DFT results

r2SCAN run on a-InGaZnO4 (cooling rate 270 K/ps), O atom (bonded to 1 In, 2 Ga and 1 Zn; 2.96 Å from the defect) at interstitial H (charge -1; as H on metal; nearest metals Zn at 1.7 Å, In at 2.0 Å, Zn at 2.1 Å, Ga at 2.7 Å and Ga at 3.4 Å) (remark: such values missed their lab check; a learned potential made the glass; usually not the lowest form at this charge) finished: ¹⁷O quadrupole coupling constant (C_Q) = -3.29 MHz, electric field gradient asymmetry parameter = 0.69